1. cubic NbCo$_{2}$Zn (Fm-3m, no. 225), biaxially strained by +2.4% in the (001) plane, cell otherwise fixed: r2SCAN average nearest-neighbour interatomic distance 2.589 Å, d$_{min}$(Zn–first shell) 2.589 Å, first-shell Zn bond distance (max.) 2.589 Å